At the HSE06 level, the point defect P<sub>i</sub> in magnesium aluminate spinel (Fd-3m, No. 227) (remark: the guest may have taken a host atom's site; this charge state isn't settled) shows a P–O nearest-neighbour bond length for charge +5 of 1.54 Å and a P–Al nearest-neighbour bond length for charge -3 of 2.21 Å.
According to DD-RSH-CAM, the point defect P<sub>Sn</sub> in ordered inverse spinel zinc orthostannate (P4<sub>1</sub>22, No. 91) has a P–O nearest-neighbour bond length for charge +1 of 1.69 Å and a P off-site displacement, q = +1 of 0.04 Å.